Calculated properties

Task: estimate the r²SCAN with semicore states result for a Ga atom (bonded to 4 O at 1.78 to 1.89 Å) in amorphous InGaZnO4 quenched at 3 K/ps (non-defective cell, melt-quench realization 8) (remark: such values missed their lab check; a learned potential made the glass).
Answer: C_Q (e²qQ/h) of ⁷¹Ga 18.0 MHz